PBEsol gives monoclinic Ba$_2$La$_2$O$_2$Se$_3$ [C2/m, no. 12] a shear modulus (Hill average) of 22.54 GPa, a Young's modulus (Hill average) of 57.96 GPa, a highest zone-centre vibration of the computed cell of 518.7 cm⁻¹, a Poisson's ratio (Hill average) of 0.285, a longitudinal speed of sound in a polycrystal of 3.644 km/s and a transverse speed of sound in a polycrystal of 1.996 km/s.